A free-standing 2D crystal of Bi3 Ge1 Sb1 Se8 Sn1 was studied in MACE-MPA-0 (machine-learned potential), where its energy of mixing from SnGeBi4Se8 and SnGeSb4Se8 as such sheets equals 1.203 meV/atom.